Simulation summary

| formula | space group | system | experimental value | method | result |
|---|---|---|---|---|---|
| HfTiSn3S5Se5 | P3m1, no. 156 | -0.75% biaxial strain in the (0001) plane | - | PBE+D3(BJ) | cell length a 3.655 Å; cell length c 29.52 Å; crystal density 5.531 g/cm³; mean nearest-neighbour distance 2.594 Å; distance from selenium to the closest atom in its first coordination shell 2.669 Å; maximum first-shell Se–neighbour separation r_max 2.683 Å |
| aluminum thiophosphate | P-42c, no. 112 | - | - | PBE+D3(BJ) | cell length a 5.682 Å; crystal density 2.210 g/cm³; mean nearest-neighbour distance 2.099 Å; distance from phosphorus to the closest atom in its first coordination shell 2.067 Å; maximum first-shell P–neighbour separation r_max 2.067 Å |
| K3TaNb2O9 | P4mm, no. 99 | +1% uniaxial strain along [110] | - | DFT (PBEsol) | cell length a 3.991 Å; cell length c 12.05 Å; crystal density 5.434 g/cm³; mean nearest-neighbour distance 2.116 Å; distance from niobium to the closest atom in its first coordination shell 1.895 Å; maximum first-shell Nb–neighbour separation r_max 2.120 Å |
| ferroelectric LiTaO3 | R3c | -2% uniaxial strain along [11-20] | unstrained LiTaO3 (R3c): density 7.35 g/cm³ (powder, 293 K); unstrained LiTaO3 (hexagonal, R3c): a = 5.15, c = 13.77 Å (single crystal) | DFT (PBEsol) | cell length a 5.131 Å; cell length c 13.86 Å; crystal density 7.529 g/cm³; mean nearest-neighbour distance 1.933 Å; distance from oxygen to the closest atom in its first coordination shell 1.912 Å; maximum first-shell O–neighbour separation r_max 2.284 Å |